Computed values

When the second intermediate in the aqueous cleavage of the Hf-O bond of Hf(OH)3-OTi(OH)3 (a cluster model of doped or mixed HfO2) by H3PO4 (3 further explicit waters, etchant at 1 mol/L, a path on which the metal first binds the new group; at this point: with the bond whole and a new group other than water on the metal) is calculated with ωB97M-V/SMD//B3LYP-D4, the WBI of the Hf–O bond to the leaving group is 0.52.

When the transition state for hydrolysis of the Hf-O bond of the Hf(OH)3-OHf(OH)3 cluster model of HfO2 in water (no further explicit waters, etchant at 1 mol/L, hydrolysis; at this point: Hf-O breaks) is calculated with ωB97M-V/SMD//B3LYP-D4, the WBI of the Hf–O bond to the leaving group is 0.05, the IAO charge on the central Hf atom is 1.84 e and the charge of the departing O atom in the intrinsic atomic orbital basis is -0.84 e.